{"formula": "monoclinic O9V3Zr", "sg": "Cc", "xc": "r2SCAN+U", "remark": "the magnetic order is undecided", "maximum local magnetic moment [μB]": 0.58, "μ_0M [T]": 0.05, "min(E_non-FM) − E_FM [meV per magnetic atom]": 0.0}
{"formula": "CoTa3S6", "sg": "P6322", "xc": "r2SCAN meta-GGA", "remark": "the magnetic order is undecided", "maximum local magnetic moment [μB]": 2.08, "μ_0M [T]": 0.00, "absolute spin polarisation at the Fermi level [%]": 0.00, "min(E_non-FM) − E_FM [meV per magnetic atom]": -4}
{"formula": "triclinic LiMoO5P", "sg": "P-1", "xc": "r2SCAN+U", "maximum local magnetic moment [μB]": 1.60, "μ_0M [T]": 0.00, "min(E_non-FM) − E_FM [meV per magnetic atom]": -1}
{"formula": "triclinic AlCa3Fe3NaO24Si8", "sg": "P1", "xc": "r2SCAN+U", "remark": "the magnetic order is undecided", "maximum local magnetic moment [μB]": 3.49, "μ_0M [T]": 0.11, "min(E_non-FM) − E_FM [meV per magnetic atom]": -1}